Calculated properties

amorphous InGaZnO4 of low density (5.53 g/cm³), In atom (bonded to 6 O; 2.62 Å from the defect) at interstitial H (charge +1; as a hydroxyl; nearest metals In at 2.6 Å, Ga at 2.6 Å, In at 3.0 Å, Ga at 3.0 Å and Zn at 3.5 Å)
functional: r2SCAN
remark: such values missed their lab check, which had only other elements; a learned potential made the glass; includes a lasting rearrangement of the glass
C_Q (e²qQ/h) of ¹¹⁵In: 188 MHz
electric-field-gradient (EFG) asymmetry η: 0.54

In2O3 in the amorphous state, In atom (bonded to 6 O; 3.89 Å from the defect) at an O vacancy (charge +2; the missing O was bonded to 4 In; nearest metals In at 2.5 Å, In at 2.6 Å, In at 2.6 Å, In at 2.8 Å and In at 3.3 Å)
functional: r2SCAN
remark: such values missed their lab check, which had only other elements; a learned potential made the glass; the sign means little, as η is near 1
C_Q (e²qQ/h) of ¹¹⁵In: 58 MHz
electric-field-gradient (EFG) asymmetry η: 0.94

amorphous In-Ga-Zn-O (In:Ga:Zn = 2:1:2), In atom (bonded to 5 O; 2.68 Å from the defect) at interstitial H (charge -1; as a hydroxyl; nearest metals Zn at 2.6 Å, In at 2.7 Å, In at 2.7 Å, In at 2.8 Å and Zn at 3.0 Å)
functional: LAK on r²SCAN geometries
remark: such values missed their lab check, which had only other elements; a learned potential made the glass; metals trap two of the electrons, and in HSE06 such forms are almost never as stable as charge +1; includes a lasting rearrangement of the glass
C_Q (e²qQ/h) of ¹¹⁵In: -193 MHz

amorphous In-Ga-Zn-O (In:Ga:Zn = 1:2:1), In atom (bonded to 6 O at 2.05 to 2.26 Å), quenched, defect-free, sample ID 1
functional: r2SCAN
remark: such values missed their lab check, which had only other elements; a learned potential made the glass
C_Q (e²qQ/h) of ¹¹⁵In: -206 MHz
electric-field-gradient (EFG) asymmetry η: 0.64

amorphous In-Ga-Zn-O (In:Ga:Zn = 5:1:6), In atom (bonded to 6 O at 2.07 to 2.35 Å), quenched, defect-free, sample ID 2
functional: HSE06 on r²SCAN geometries
remark: such values missed their lab check, which had only other elements; a learned potential made the glass
C_Q (e²qQ/h) of ¹¹⁵In: -228 MHz

amorphous In-Ga-Zn-O (In:Ga:Zn = 2:1:1), In atom (bonded to 5 O; 2.23 Å from the defect) at an O vacancy (charge +2; the missing O was bonded to 3 In and 1 Zn; nearest metals Zn at 2.1 Å, In at 2.2 Å, In at 2.8 Å, In at 2.9 Å and Ga at 3.1 Å)
functional: LAK on r²SCAN geometries
remark: such values missed their lab check, which had only other elements; a learned potential made the glass; includes a lasting rearrangement of the glass
C_Q (e²qQ/h) of ¹¹⁵In: 227 MHz

amorphous In-Ga-Zn-O (In:Ga:Zn = 10:1:1), In atom (bonded to 6 O; 3.31 Å from the defect) at an O vacancy holding one H (charge -1; as H on metal; the missing O was bonded to 4 In; nearest metals In at 1.7 Å, In at 1.9 Å, In at 2.2 Å, In at 3.1 Å and In at 3.7 Å)
functional: r2SCAN
remark: such values missed their lab check, which had only other elements; a learned potential made the glass; it may ionize in a larger cell; metals trap two of the electrons, and in HSE06 such forms are almost never as stable as charge +1
C_Q (e²qQ/h) of ¹¹⁵In: 155 MHz
electric-field-gradient (EFG) asymmetry η: 0.37

amorphous In-Ga-Zn-O (In:Ga:Zn = 4:1:1), In atom (bonded to 5 O; 3.45 Å from the defect) at an O vacancy (charge +2; the missing O was bonded to 3 In and 1 Zn; nearest metals Zn at 2.1 Å, In at 2.4 Å, In at 2.7 Å, In at 2.8 Å and Ga at 3.2 Å)
functional: r2SCAN
remark: such values missed their lab check, which had only other elements; a learned potential made the glass; includes a lasting rearrangement of the glass
C_Q (e²qQ/h) of ¹¹⁵In: 219 MHz
electric-field-gradient (EFG) asymmetry η: 0.42